We ran PET-OMAD-S (machine-learned potential) on ordered TiTa0.5Nb0.5Cu4 (space group C2/m) (biaxial ε∥ = +2%, (010) plane) and found that its V/N is 13.4 Å³/atom.

We ran rVV10 on H2AlCl5 (space group P1) and found that its V/N is 22.5 Å³/atom.